{"formula": "cubic Sr3As4O12", "sg": "Im-3m, no. 229", "xc": "G₀W₀@r2SCAN", "band narrowing at EF from r2SCAN to G0W0 [%]": -6, "G0W0 occupied bandwidth (r2SCAN starting point) [eV]": 15.69, "quasiparticle renormalization factor Z at EF from G₀W₀ on top of r²SCAN": 0.707}
{"formula": "tetragonal Ba2TaO4", "sg": "I4/mmm, no. 139", "xc": "G₀W₀@r2SCAN", "band narrowing at EF from r2SCAN to G0W0 [%]": 4, "G0W0 occupied bandwidth (r2SCAN starting point) [eV]": 1.33, "quasiparticle renormalization factor Z at EF from G₀W₀ on top of r²SCAN": 0.616}
{"formula": "trigonal Ba8Ta7O24", "sg": "P3m1, no. 156", "xc": "G₀W₀@r2SCAN", "band narrowing at EF from r2SCAN to G0W0 [%]": -12, "G0W0 occupied bandwidth (r2SCAN starting point) [eV]": 1.36, "quasiparticle renormalization factor Z at EF from G₀W₀ on top of r²SCAN": 0.603}
{"formula": "Rb2LaNb2O7", "sg": "Cmcm", "xc": "G₀W₀@r2SCAN", "band narrowing at EF from r2SCAN to G0W0 [%]": -23, "G0W0 occupied bandwidth (r2SCAN starting point) [eV]": 1.54, "quasiparticle renormalization factor Z at EF from G₀W₀ on top of r²SCAN": 0.573}
{"formula": "Ta2Te3", "sg": "C2/m", "xc": "G₀W₀@r2SCAN", "band narrowing at EF from r2SCAN to G0W0 [%]": -2, "G0W0 occupied bandwidth (r2SCAN starting point) [eV]": 6.59, "quasiparticle renormalization factor Z at EF from G₀W₀ on top of r²SCAN": 0.686}
{"formula": "Nb2CAs MAX phase", "xc": "G₀W₀@r2SCAN", "band narrowing at EF from r2SCAN to G0W0 [%]": 0.00, "G0W0 occupied bandwidth (r2SCAN starting point) [eV]": 7.40, "quasiparticle renormalization factor Z at EF from G₀W₀ on top of r²SCAN": 0.733}
{"formula": "triclinic Li5Ti8O16", "sg": "P1, no. 1", "xc": "G₀W₀@r2SCAN", "band narrowing at EF from r2SCAN to G0W0 [%]": 0.00, "G0W0 occupied bandwidth (r2SCAN starting point) [eV]": 0.98, "quasiparticle renormalization factor Z at EF from G₀W₀ on top of r²SCAN": 0.537}
{"formula": "hexagonal SnTaS2", "sg": "P63/mmc, no. 194", "xc": "G₀W₀@r2SCAN", "band narrowing at EF from r2SCAN to G0W0 [%]": 1, "G0W0 occupied bandwidth (r2SCAN starting point) [eV]": 10.09, "quasiparticle renormalization factor Z at EF from G₀W₀ on top of r²SCAN": 0.72}
{"formula": "rhombohedral ScZr4Te8", "sg": "R-3m, no. 166", "xc": "G₀W₀@r2SCAN", "band narrowing at EF from r2SCAN to G0W0 [%]": -2, "G0W0 occupied bandwidth (r2SCAN starting point) [eV]": 6.25, "quasiparticle renormalization factor Z at EF from G₀W₀ on top of r²SCAN": 0.666}
{"formula": "tetragonal NaSn3Se4", "sg": "I4/mmm, no. 139", "xc": "G₀W₀@r2SCAN", "band narrowing at EF from r2SCAN to G0W0 [%]": -4, "G0W0 occupied bandwidth (r2SCAN starting point) [eV]": 8.36, "quasiparticle renormalization factor Z at EF from G₀W₀ on top of r²SCAN": 0.72}
{"formula": "tetragonal KBaTa2O6", "sg": "P4/mmm, no. 123", "xc": "G₀W₀@r2SCAN", "band narrowing at EF from r2SCAN to G0W0 [%]": 5, "G0W0 occupied bandwidth (r2SCAN starting point) [eV]": 0.72, "quasiparticle renormalization factor Z at EF from G₀W₀ on top of r²SCAN": 0.653}
{"formula": "monoclinic KSn4S8", "sg": "C2/m, no. 12", "xc": "G₀W₀@r2SCAN", "band narrowing at EF from r2SCAN to G0W0 [%]": -6, "G0W0 occupied bandwidth (r2SCAN starting point) [eV]": 0.42, "quasiparticle renormalization factor Z at EF from G₀W₀ on top of r²SCAN": 0.634}
{"formula": "cubic NaSn4S8", "sg": "F-43m, no. 216", "xc": "G₀W₀@r2SCAN", "band narrowing at EF from r2SCAN to G0W0 [%]": -5, "G0W0 occupied bandwidth (r2SCAN starting point) [eV]": 0.59, "quasiparticle renormalization factor Z at EF from G₀W₀ on top of r²SCAN": 0.632}
{"formula": "tetragonal LiSn3Se4", "sg": "I4/mmm, no. 139", "xc": "G₀W₀@r2SCAN", "band narrowing at EF from r2SCAN to G0W0 [%]": -4, "G0W0 occupied bandwidth (r2SCAN starting point) [eV]": 8.53, "quasiparticle renormalization factor Z at EF from G₀W₀ on top of r²SCAN": 0.728}
{"formula": "cubic Ca3YTi4O12", "sg": "Im-3m, no. 229", "xc": "G₀W₀@r2SCAN", "band narrowing at EF from r2SCAN to G0W0 [%]": 9, "G0W0 occupied bandwidth (r2SCAN starting point) [eV]": 0.34, "quasiparticle renormalization factor Z at EF from G₀W₀ on top of r²SCAN": 0.581}
{"formula": "orthorhombic lanthanum titanium trioxide", "sg": "Pnma, no. 62", "xc": "G₀W₀@r2SCAN", "band narrowing at EF from r2SCAN to G0W0 [%]": -5, "G0W0 occupied bandwidth (r2SCAN starting point) [eV]": 0.92, "quasiparticle renormalization factor Z at EF from G₀W₀ on top of r²SCAN": 0.535}
{"formula": "rhombohedral In3Se2", "sg": "R-3m, no. 166", "xc": "G₀W₀@r2SCAN", "band narrowing at EF from r2SCAN to G0W0 [%]": -3, "G0W0 occupied bandwidth (r2SCAN starting point) [eV]": 4.93, "quasiparticle renormalization factor Z at EF from G₀W₀ on top of r²SCAN": 0.696}
{"formula": "monoclinic PbNb5Se8", "sg": "C2/m, no. 12", "xc": "G₀W₀@r2SCAN", "band narrowing at EF from r2SCAN to G0W0 [%]": 0.00, "G0W0 occupied bandwidth (r2SCAN starting point) [eV]": 6.85, "quasiparticle renormalization factor Z at EF from G₀W₀ on top of r²SCAN": 0.676}
{"formula": "trigonal Pb2Bi2Te5", "sg": "P-3m1, no. 164", "xc": "G₀W₀@r2SCAN", "band narrowing at EF from r2SCAN to G0W0 [%]": -7, "G0W0 occupied bandwidth (r2SCAN starting point) [eV]": 5.86, "quasiparticle renormalization factor Z at EF from G₀W₀ on top of r²SCAN": 0.736}
{"formula": "hexagonal ZrN (zirconium nitride)", "sg": "P63/mmc, no. 194", "xc": "G₀W₀@r2SCAN", "band narrowing at EF from r2SCAN to G0W0 [%]": -2, "G0W0 occupied bandwidth (r2SCAN starting point) [eV]": 7.99, "quasiparticle renormalization factor Z at EF from G₀W₀ on top of r²SCAN": 0.725}
{"formula": "trigonal LiZr3Te6", "sg": "P-3m1, no. 164", "xc": "G₀W₀@r2SCAN", "band narrowing at EF from r2SCAN to G0W0 [%]": -7, "G0W0 occupied bandwidth (r2SCAN starting point) [eV]": 5.71, "quasiparticle renormalization factor Z at EF from G₀W₀ on top of r²SCAN": 0.677}
{"formula": "monoclinic LaTa2O6", "sg": "C2/m, no. 12", "xc": "G₀W₀@r2SCAN", "band narrowing at EF from r2SCAN to G0W0 [%]": -13, "G0W0 occupied bandwidth (r2SCAN starting point) [eV]": 1.19, "quasiparticle renormalization factor Z at EF from G₀W₀ on top of r²SCAN": 0.636}
{"formula": "rhombohedral Ca4Se3", "sg": "R-3m, no. 166", "xc": "G₀W₀@r2SCAN", "band narrowing at EF from r2SCAN to G0W0 [%]": -25, "G0W0 occupied bandwidth (r2SCAN starting point) [eV]": 2.22, "quasiparticle renormalization factor Z at EF from G₀W₀ on top of r²SCAN": 0.629}
{"formula": "Ba5SbI4", "sg": "I4/m", "xc": "G₀W₀@r2SCAN", "band narrowing at EF from r2SCAN to G0W0 [%]": 1, "G0W0 occupied bandwidth (r2SCAN starting point) [eV]": 1.04, "quasiparticle renormalization factor Z at EF from G₀W₀ on top of r²SCAN": 0.682}
{"formula": "Ba4Nb3O10", "sg": "I4/mmm", "xc": "G₀W₀@r2SCAN", "band narrowing at EF from r2SCAN to G0W0 [%]": 5, "G0W0 occupied bandwidth (r2SCAN starting point) [eV]": 1.20, "quasiparticle renormalization factor Z at EF from G₀W₀ on top of r²SCAN": 0.616}
{"formula": "tetragonal Li2Ca2Ta3O10", "sg": "I4/mmm, no. 139", "xc": "G₀W₀@r2SCAN", "band narrowing at EF from r2SCAN to G0W0 [%]": -3, "G0W0 occupied bandwidth (r2SCAN starting point) [eV]": 1.14, "quasiparticle renormalization factor Z at EF from G₀W₀ on top of r²SCAN": 0.62}
{"formula": "cubic NbO (niobium monoxide)", "sg": "Pm-3m, no. 221", "xc": "G₀W₀@r2SCAN", "band narrowing at EF from r2SCAN to G0W0 [%]": 3, "G0W0 occupied bandwidth (r2SCAN starting point) [eV]": 9.49, "quasiparticle renormalization factor Z at EF from G₀W₀ on top of r²SCAN": 0.688}
{"formula": "monoclinic Ba4PbBi3O12", "sg": "C2/m, no. 12", "xc": "G₀W₀@r2SCAN", "band narrowing at EF from r2SCAN to G0W0 [%]": -10, "G0W0 occupied bandwidth (r2SCAN starting point) [eV]": 13.96, "quasiparticle renormalization factor Z at EF from G₀W₀ on top of r²SCAN": 0.659}
{"formula": "monoclinic Zr4AsTe5", "sg": "C2/m, no. 12", "xc": "G₀W₀@r2SCAN", "band narrowing at EF from r2SCAN to G0W0 [%]": -4, "G0W0 occupied bandwidth (r2SCAN starting point) [eV]": 5.95, "quasiparticle renormalization factor Z at EF from G₀W₀ on top of r²SCAN": 0.699}
{"formula": "cubic Li2CdGe", "sg": "Fm-3m, no. 225", "xc": "G₀W₀@r2SCAN", "band narrowing at EF from r2SCAN to G0W0 [%]": 1, "G0W0 occupied bandwidth (r2SCAN starting point) [eV]": 5.51, "quasiparticle renormalization factor Z at EF from G₀W₀ on top of r²SCAN": 0.744}
{"formula": "Sr4Nb5O15", "sg": "C2/m", "xc": "G₀W₀@r2SCAN", "band narrowing at EF from r2SCAN to G0W0 [%]": 7, "G0W0 occupied bandwidth (r2SCAN starting point) [eV]": 0.77, "quasiparticle renormalization factor Z at EF from G₀W₀ on top of r²SCAN": 0.628}
{"formula": "tetragonal In4PbBi3", "sg": "I4/mcm, no. 140", "xc": "G₀W₀@r2SCAN", "band narrowing at EF from r2SCAN to G0W0 [%]": 3, "G0W0 occupied bandwidth (r2SCAN starting point) [eV]": 7.27, "quasiparticle renormalization factor Z at EF from G₀W₀ on top of r²SCAN": 0.75}